Computed values

NaPt2Se3 (space group P63mc) by r2SCAN+rVV10 → net magnetization 0.00 μB per atom